{"formula": "V_O with added H near the a-SiO2/a-InGaZnO4 interface", "case": "in the amorphous InGaZnO4, 1.3 Å away from interface 1", "xc": "HSE06 hybrid DFT", "remark": "one site in one model; a lower structure may be missing; the passivant doesn't stay bonded at the defect; includes a wider rearrangement of the stack; not checked against measurements", "passivation reaction energy at the midgap Fermi level of amorphous InGaZnO4, chemical potential set by H2 molecules (negative if exothermic) [eV]": -2.04}